First-principles data

Within transition-state theory on optB88-vdW//r²SCAN+rVV10 (no better than guessing on published processes), the initial uptake of MoCl5 after the inhibitor (tert-butyl)(dimethylamino)dimethylsilane (100 Pa; a full layer wherever it stays) on clean TiN(100) vs. a-SiO2 with 4.1 OH/nm² (at 10 Pa precursor) (remark: r2SCAN+rVV10 missed its lab check on sticking probabilities; first steps on ideal surfaces, not a film's selectivity; one patch of a glass that a learned potential made; the slab has a lower form; this approach missed its lab check on selectivity) is found to have a log₁₀ of the uptake-rate ratio of TiN(100) to SiO2 at 250 °C of 11.0.